Calculated properties

Within DFT-PBEsol, Ga3In2P3S3 (space group Pmm2) is found to have a transverse speed of sound in a polycrystal of 2.408 km/s and an elastic Debye temperature of 281.7 K.

Within PET-OMAD-S (machine-learned potential), Cd2GeSiAsP3 (space group P1) is found to have a transverse speed of sound in a polycrystal of 2.704 km/s and an elastic Debye temperature of 320.1 K.

Within DFT-PBEsol, SnGdO (space group P4/nmm) is found to have a transverse speed of sound in a polycrystal of 1.991 km/s and an elastic Debye temperature of 243.4 K.

AlGa2BN4 (space group P-42m) was studied in DFT-r2SCAN, where its transverse speed of sound in a polycrystal equals 5.476 km/s and its elastic Debye temperature equals 849.6 K.

AlGa2In2P5 (space group I-4m2) was studied in DFT-PBEsol, where its transverse speed of sound in a polycrystal equals 3.166 km/s and its elastic Debye temperature equals 373.6 K.

Within DFT-PBEsol, Rb2Na2MgZn3As4 (space group Fmm2) is found to have a transverse speed of sound in a polycrystal of 1.900 km/s and an elastic Debye temperature of 216.2 K.

Within PET-OMat-S (machine-learned potential), Al4Co6TiZr (space group I4/mmm) is found to have a transverse speed of sound in a polycrystal of 2.469 km/s and an elastic Debye temperature of 355.0 K.

Ca2La4Pd3Pt3 (space group I4/mmm) was studied in PET-OMat-S (machine-learned potential), where its transverse speed of sound in a polycrystal equals 1.527 km/s and its elastic Debye temperature equals 177.4 K.

Within DFT-HSE06, AuAgBa2O4 (space group C2/m) is found to have a transverse speed of sound in a polycrystal of 1.802 km/s and an elastic Debye temperature of 231.3 K.

Within DFT-PBEsol, TaCsOBrCl3 (space group P1) is found to have a transverse speed of sound in a polycrystal of 1.297 km/s and an elastic Debye temperature of 139.6 K.

Within DFT-PBEsol, Mn3CrTa2 (space group R-3m) is found to have a transverse speed of sound in a polycrystal of 2.715 km/s and an elastic Debye temperature of 386.4 K.

Mg6SSe5 (space group C2/m) was studied in DFT-PBEsol, where its transverse speed of sound in a polycrystal equals 3.375 km/s and its elastic Debye temperature equals 411.3 K.

Ga4AuCuLa6 (space group I4/mmm) was studied in PET-OMat-S (machine-learned potential), where its transverse speed of sound in a polycrystal equals 1.767 km/s and its elastic Debye temperature equals 197.3 K.

PbIn2ICl5 (space group P1) was studied in DFT-r2SCAN, where its transverse speed of sound in a polycrystal equals 1.065 km/s and its elastic Debye temperature equals 112.4 K.

Within DFT-PBEsol, B3Al4P3As4 (space group R3m) is found to have a transverse speed of sound in a polycrystal of 3.997 km/s and an elastic Debye temperature of 505.9 K.

AuK2BrCl3 (space group Amm2) was studied in DFT-PBEsol, where its transverse speed of sound in a polycrystal equals 1.412 km/s and its elastic Debye temperature equals 150.8 K.

Within PET-MAD-S 1.6 (machine-learned potential), Ga2Al2NbZr (space group Imm2) is found to have a transverse speed of sound in a polycrystal of 3.679 km/s and an elastic Debye temperature of 479.6 K.

Within DFT-PBEsol, Ca5As8 (space group C2/m) is found to have a transverse speed of sound in a polycrystal of 2.747 km/s and an elastic Debye temperature of 311.2 K.

Within DFT-PBEsol, Al3InN3As (space group Pm) is found to have a transverse speed of sound in a polycrystal of 3.588 km/s and an elastic Debye temperature of 493.9 K.

Within DFT-PBEsol, MnBaSb (space group P4/nmm) (remark: not the ground state) is found to have a transverse speed of sound in a polycrystal of 1.716 km/s and an elastic Debye temperature of 187.7 K.

InAsO4 (space group Cmmm) was studied in DFT-r2SCAN, where its transverse speed of sound in a polycrystal equals 3.773 km/s and its elastic Debye temperature equals 563.8 K.

Au5Mo (space group Cmmm) was studied in DFT-PBEsol (remark: not the ground state), where its transverse speed of sound in a polycrystal equals 1.397 km/s and its elastic Debye temperature equals 183.8 K.

TiPtSi (space group F-43m) was studied in DFT-r2SCAN, where its transverse speed of sound in a polycrystal equals 2.948 km/s and its elastic Debye temperature equals 382.9 K.

Mo7Ta2W3 (space group Immm) was studied in PET-OMAD-S (machine-learned potential), where its transverse speed of sound in a polycrystal equals 2.636 km/s and its elastic Debye temperature equals 351.3 K.